r2SCAN+rVV10 run on Ga₄GeS₄ in Cc, #9 finished: magnetization M = 0.00 Bohr magnetons per atom
DFT (PBEsol) run on Th₃IrPt₂Al₃ in P6̄2m, #189 finished: magnetization M = 0.00 Bohr magnetons per atom
optB86b-vdW run on GaGeSe in R-3m finished: magnetization M = 0.00 Bohr magnetons per atom
HSE06+D3 run on YCl₃ in P6₃/mmc, #194 finished: magnetization M = 0.00 Bohr magnetons per atom
r2SCAN meta-GGA run on MoMn₂B₄ in Immm, #71 finished: magnetization M = 0.61 Bohr magnetons per atom
vdW-DF3-opt2 run on ZrTe₃ in Cmcm, #63 finished: magnetization M = 0.00 Bohr magnetons per atom
r2SCAN meta-GGA run on LiGa₂ in Immm, #71 finished: magnetization M = 0.00 Bohr magnetons per atom
r2SCAN meta-GGA run on RbK(IO3)2 in Pm finished: magnetization M = 0.00 Bohr magnetons per atom
r2SCAN meta-GGA run on CaPb2S3 in P-3m1 finished: magnetization M = 0.00 Bohr magnetons per atom
HSE06+D3 run on MgCuAs in Pnma, #62 finished: magnetization M = 0.00 Bohr magnetons per atom
r2SCAN+rVV10 run on RaZrS₃ in I4/mcm, #140 finished: magnetization M = 0.00 Bohr magnetons per atom
r2SCAN meta-GGA run on TlInTe2 in Fd-3m finished: magnetization M = 0.00 Bohr magnetons per atom
r2SCAN+rVV10 run on Ca₂SnPBr₅ in P3m1, #156 finished: magnetization M = 0.00 Bohr magnetons per atom
r2SCAN+rVV10 run on K₂MgGeCl₆ in Fm3̄m, #225 finished: magnetization M = 0.00 Bohr magnetons per atom
r2SCAN meta-GGA run on Sc₃CoAl₃Ge₂ in P6̄2m, #189 finished: magnetization M = 0.00 Bohr magnetons per atom
r2SCAN+rVV10 run on GaSbCl6 in P21/c finished: magnetization M = 0.00 Bohr magnetons per atom